{"formula": "Mo_4 on β-Si3N4(10-10) (4.5 NH2 nm⁻² and 4.5 NH nm⁻²)", "case": "no chemical reaction with the support", "xc": "r²SCAN+rVV10", "remark": "this method missed its lab check; may include a change of the surface itself; rests on an intact structure that is metastable against reacting with the surface", "energy of the heaped or upright form less the flat-lying form [eV]": -0.19}
{"formula": "Ru_3 on clean rutile TiO2(110)", "case": "no chemical reaction with the support", "xc": "PBEsol", "remark": "the same calculation in r2SCAN+rVV10 missed its lab check; depends on the slab's thickness", "energy of the heaped or upright form less the flat-lying form [eV]": 0.60}
{"formula": "a 3-atom Rh cluster on α-cristobalite SiO2(101) with 4.9 Si-CH3 per nm²", "case": "unreacted with the surface", "xc": "rev-vdW-DF2", "remark": "the same calculation in r2SCAN+rVV10 missed its lab check; rests on an intact structure that is metastable against reacting with the surface", "energy of the heaped or upright form less the flat-lying form [eV]": -0.53}
{"formula": "Mo(110)-supported Ir4 cluster", "case": "no chemical reaction with the support", "xc": "RPBE", "remark": "the same calculation in r2SCAN+rVV10 missed its lab check", "energy of the heaped or upright form less the flat-lying form [eV]": 2.30}
{"formula": "Ru(0001)-supported Zn5 cluster", "case": "no chemical reaction with the support", "xc": "r²SCAN+rVV10", "remark": "this method missed its lab check; a larger cell may hold a lower, longer shape; the program warned about an electronic state", "energy of the heaped or upright form less the flat-lying form [eV]": 0.70}
{"formula": "5-atom cobalt nucleus on the clean RuO2(110) surface", "case": "no chemical reaction with the support", "xc": "r²SCAN+rVV10", "remark": "this method missed its lab check; the slab's magnetism may be an artefact", "energy of the heaped or upright form less the flat-lying form [eV]": 0.19}
{"formula": "Ta_4 adsorbed on O-for-N substituted TiN(111) (the next N layer fully replaced by O)", "case": "no chemical reaction with the support", "xc": "r²SCAN+rVV10", "remark": "this method missed its lab check; a much lower form may have been missed; a larger cell may hold a lower, longer shape; rests on an intact structure that is metastable against reacting with the surface; an idealized termination; the flat form isn't level", "energy of the heaped or upright form less the flat-lying form [eV]": -0.44}
{"formula": "Sn_3 cluster on the clean α-Al2O3(0001) surface", "case": "no chemical reaction with the support", "xc": "rev-vdW-DF2", "remark": "the same calculation in r2SCAN+rVV10 missed its lab check", "energy of the heaped or upright form less the flat-lying form [eV]": 1.16}
{"formula": "a 5-atom Ni cluster on bare NiAl(110)", "case": "unreacted with the surface", "xc": "RPBE", "remark": "the same calculation in r2SCAN+rVV10 missed its lab check", "energy of the heaped or upright form less the flat-lying form [eV]": 0.45}
{"formula": "cluster of 2 W atoms on a MoS2 monolayer", "case": "no chemical reaction with the support", "xc": "HSE06+D3(BJ)//r²SCAN+rVV10", "remark": "the same calculation in r2SCAN+rVV10 missed its lab check; rests on an intact structure that is metastable against reacting with the surface", "energy of the heaped or upright form less the flat-lying form [eV]": 0.81}
{"formula": "Ag_4/H:Si(100)-(2×1), each dimer atom singly H-capped", "case": "no chemical reaction with the support", "xc": "rev-vdW-DF2", "remark": "the same calculation in r2SCAN+rVV10 missed its lab check; rests on an intact structure that is metastable against reacting with the surface; the flat form isn't level", "energy of the heaped or upright form less the flat-lying form [eV]": 0.03}
{"formula": "clean Ta-terminated θ-TaN(0001) surface with an adsorbed W_4 cluster", "case": "no chemical reaction with the support", "xc": "r²SCAN+rVV10", "remark": "this method missed its lab check; the program warned about an electronic state; the slab's magnetism may be an artefact", "energy of the heaped or upright form less the flat-lying form [eV]": 1.92}
{"formula": "a 3-atom Sb cluster on bare monoclinic HfO2(-111)", "case": "unreacted with the surface", "xc": "r²SCAN+rVV10", "remark": "this method missed its lab check; the heaped form may be barely stable, or a saddle", "energy of the heaped or upright form less the flat-lying form [eV]": 1.09}
{"formula": "a 3-atom Au cluster on Pt(111)", "case": "unreacted with the surface", "xc": "PBEsol", "remark": "the same calculation in r2SCAN+rVV10 missed its lab check", "energy of the heaped or upright form less the flat-lying form [eV]": 0.67}
{"formula": "3-atom titanium nucleus on the clean MgO(100) surface", "case": "no chemical reaction with the support", "xc": "rev-vdW-DF2", "remark": "the same calculation in r2SCAN+rVV10 missed its lab check", "energy of the heaped or upright form less the flat-lying form [eV]": 0.86}
{"formula": "a 5-atom W cluster on monolayer MoSe2", "case": "unreacted with the surface", "xc": "PBEsol", "remark": "the same calculation in r2SCAN+rVV10 missed its lab check", "energy of the heaped or upright form less the flat-lying form [eV]": -2.57}